According to LDA (VWN), marcasite-type FeSe2 (space group Pnnm, No. 58) has a calculated Eg^dir of 0.857 eV.
According to HSE06@PBE, cubic KTaO3 ((001) plane strained biaxially by -1%) has a calculated energy gap of 3.96 eV. In experiments on unstrained KTaO3 (perovskite, Pm-3m), the band gap is 3.5 eV (approximate).
According to r2SCAN meta-GGA, Nb2RuCu (space group I4/mmm, No. 139) has an atomic volume of 15.2 A^3/atom.
At the r2SCAN meta-GGA level, Ti2CSn MAX phase (uniaxial [0001] strain of -1%) shows a calculated energy gap of 0.00 eV.